rev-vdW-DF2 gives the transition state for diffusion of O into the Si-terminated Mo3Si(110) surface (the most weakly bound atom of an adsorbed layer of 10.3 O atoms/nm² (7 per cell), with the others left on the surface, between its most stable site on the surface and that up to 2.15 Å deep) a height of O above the clean surface's top atoms of -0.62 Å, a distance from O to the nearest Mo of 1.93 Å, a distance from O to the nearest other O of the layer of 2.57 Å and a Bader charge of O of -1.12 e.